Calculated properties

[HSE06+D3(BJ)] Al2TeSe (space group R3m, no. 160), lattice fixed to that of Ga2TeSe: theoretical band gap = 1.51 eV
[evGW@r²SCAN] Sr2CN2BrI (space group Cm, no. 8): theoretical band gap = 6.46 eV
[HSE06 hybrid DFT] Ti2VSi3 (space group Amm2, no. 38), (100) plane strained biaxially by +1.6%: theoretical band gap = 0.00 eV
[TASK] SrMg2P2 (space group P-3m1, no. 164): theoretical band gap = 2.53 eV
[HSE06 hybrid DFT] FrScO2 (space group P63/mmc): theoretical band gap = 3.63 eV
[PBEsol0] AlBN2 (space group P3m1, no. 156), at 6 gigapascals: theoretical band gap = 6.18 eV
[GW (G₀W₀@HSE06)] Na5CuO4 (space group C2/m, no. 12): theoretical band gap = 3.59 eV
[PBEsol+D3(BJ)] Ga4AlInN2As4 (space group P1, no. 1): theoretical band gap = 0.00 eV
[HSE06 hybrid DFT] In3GaAlP5 (space group Cm, no. 8), at 6 gigapascals: theoretical band gap = 2.05 eV
[HISS] LuNbO4 (space group C2/m, no. 12): theoretical band gap = 5.66 eV
[r2SCAN meta-GGA] CaZrF6 (space group R-3, no. 148): theoretical band gap = 7.70 eV
[HSE06 hybrid DFT] TaMo2C (space group P63/mmc, no. 194): theoretical band gap = 0.00 eV